Simulation summary

Compound, Space group, Case, Theory, Remark, Ionization energy [eV]
Ga4NP2As, Cm, "(010) surface, 5.6 Å film", HSE12, -, 5.96
(11-20)-oriented KCaSbI6 surface, P312, 11.8 Å film, AM05, -, 5.93
strontium indium iodide (SrIn2I4), C2/m, "(1 0 0) face, 6.1 Å film", HSE06, -, 6.16
(11-20)-oriented Al2BP2As surface, P3m1, 7.4 Å film, TPSS, -, 5.36
PdSeO3, -, "P substituting for O (3-fold site) in a sheet, 1 in 18", MS1, doubtful, 5.04
magnesium cadmium selenide (MgCd4Se5), Cm, "(0 1 0) face, 4.3 Å film", PBEsol, -, 5.86
(0001)-oriented magnesium zirconium trioxide surface, R-3, 9.4 Å film, HISS, -, 7.34
In2Ga2Se3Te, -, sheet, r2SCAN, doubtful, 6.16
(1 0 0)-oriented Cs2AsF5 surface, I4mm, 9.9 Å film, r2SCAN, -, 6.33
(1 0 0)-oriented Sn2Ge3C surface, Imm2, 3.9 Å film, LDA, -, 4.83
(11-20)-oriented Pb4CdSTe4 surface, R-3m, 6.6 Å film, r²SCAN+rVV10, -, 4.74
strontium calcium germanide (SrCa3Ge2), Pmc21, "(1 1 0) face, 8.5 Å film", HSE06, -, 2.62
PdAs2O6, P-31m, "(11-20) surface, 9.8 Å film", r2SCAN, -, 6.81
CdHg2SeTe2, Imm2, "(100) surface, 9.0 Å film", HSE06, -, 5.57
(1 0 0)-oriented Ag2AlBO4 surface, I-4, 4.8 Å film, PBEsol, -, 5.20
WO2F2, Cc, "sheet, 2 layers", HLE17, -, 11.21
(11-20)-oriented RbGeVCl6 surface, P312, 6.5 Å film, HSE06, -, 7.02
K4AgCl5, I4, "(110) surface, 13.5 Å film", r²SCAN+D3(BJ), -, 4.71
(0 0 1)-oriented Gd2S3-type yttrium sesquioxide surface, Pnma, 12.8 Å film, HSEsol, -, 5.14
CdAlSbSe, R3m, "(11-20) surface, 15.2 Å film", PBEsol, -, 5.12
(0 1 0)-oriented BaTeI surface, Immm, 16.2 Å film, r2SCAN, -, 4.92
Si2Te2I, P-1, "nanosheet, 1 layer", SCAN, -, 5.11
(11-20)-oriented LuSF surface, R-3m, 3.9 Å film, HSE06, -, 7.34
W2Se3Te, P2/m, "nanosheet, 1 layer", r²SCAN+D3(BJ), doubtful, 5.39
(0 1 0)-oriented scandium sesquitelluride surface, C2/m, 18.2 Å film, MS1, -, 4.93
(1 0 0)-oriented Ga5PAs4 surface, I-4m2, 7.9 Å film, PBEsol, -, 5.02
barium lanthanum copper sulfide (BaLaCuS3), P21/m, "(0 1 0) face, 6.1 Å film", HSE12s, -, 4.61
tantalum tungsten oxide (Ta2W2O11), R-3m, "nanosheet, 2 layers", HSE06+D3(BJ), -, 10.10
indium aluminum selenide (InAlSe3), -, nanosheet, HSEsol, doubtful, 6.81
MgY2F8, C2/m, "(001) surface, 4.3 Å film", TASK, -, 9.86
(0 1 0)-oriented Ba2SeTe surface, Pmmn, 13.5 Å film, LDA, -, 4.16
Cs2LiIrBr6, P-3m1, "(11-20) surface, 11.2 Å film", TASK, -, 5.35